LDA run on PbBaSO6 (space group P312) finished: static k value = 15
PBEsol run on BeHF (space group I212121), -3% biaxial strain in the (100) plane finished: static k value = 4
PBEsol run on InYO2S (space group P4mm) finished: static k value = 13
r²SCAN run on ordered Cd0.25Zn0.75S0.75Se0.25 (space group R3m), keeping the MgZn3S3Se lattice finished: static k value = 9